carbon (space group Fd$\bar{3}$m), in compression along [111], other stresses relaxed by r2SCAN → compressive load per unit instantaneous area at 12% axial shortening 204.2 GPa, compressive load per unit instantaneous area at 14% axial shortening 248.9 GPa, compressive load per unit instantaneous area at 16% axial shortening 296.5 GPa, compressive load per unit instantaneous area at 18% axial shortening 346.7 GPa, compressive load per unit instantaneous area at 20% axial shortening 398.7 GPa, compressive load per unit instantaneous area at 22% axial shortening 451.5 GPa